{"compound": "HgZnIn4O8", "space_group": "F-43m, #216", "method": "PBE", "remark": "doubtful", "hole effective mass m_h* harmonically averaged over directions [mₑ]": 3.687}
{"compound": "BaSrTi2O6", "space_group": "P4mm, #99", "method": "AM05", "hole effective mass m_h* harmonically averaged over directions [mₑ]": 1.162}
{"compound": "MgSn5O6", "space_group": "Cm, #8", "method": "PBE", "hole effective mass m_h* harmonically averaged over directions [mₑ]": 1.060}
{"compound": "Pb2ZrTiO6", "space_group": "R3m, #160", "system": "+1.6% biaxial strain parallel to (0001)", "method": "LDA", "hole effective mass m_h* harmonically averaged over directions [mₑ]": 0.595, "energy difference ΔE with respect to the unstrained lattice [meV/atom]": 6.282, "mean in-plane stress (negative in compression) [GPa]": 4.781}
{"compound": "AlB3N4", "space_group": "Pm, #6", "method": "LDA", "hole effective mass m_h* harmonically averaged over directions [mₑ]": 0.969}
{"compound": "K3SbTe4", "space_group": "R3c, #161", "system": "-0.8% uniaxial deformation along [11-20]", "method": "PW91", "hole effective mass m_h* harmonically averaged over directions [mₑ]": 0.941}
{"compound": "CdHgBe3Se5", "space_group": "Imm2, #44", "system": "+1.2% uniaxial deformation along [100]", "method": "vdW-DF2", "hole effective mass m_h* harmonically averaged over directions [mₑ]": 0.320}
{"compound": "La2BiInO6", "space_group": "P-6m2, #187", "method": "RPBE", "hole effective mass m_h* harmonically averaged over directions [mₑ]": 1.198}